Q: What does SCAN+rVV10 give for NbTiV (P4/nmm)?
A: The DOS near EF (about ±0.2 eV) is 1.465 states/eV per atom.

Task: estimate the PBEsol result for C4HfNbTi2(010) surface (Cm) (4.7 Å thick film).
Answer: WF 3.93 eV

Task: estimate the PBEsol result for a slab model of the (001) surface of SnTiZr (ca. 8 Å thick, in the ordered crystal's own setting, outermost Sn sites occupied by Ga).
Answer: DOS near EF (about ±0.2 eV) 1.218 states/eV per atom, spin polarisation near the Fermi level 0.24 % and maximum atom-resolved spin moment 0.552 μ_B

Task: estimate the PBEsol result for C3HfNbTa (P4mm).
Answer: DOS near EF (about ±0.4 eV) 0.300 states/eV per atom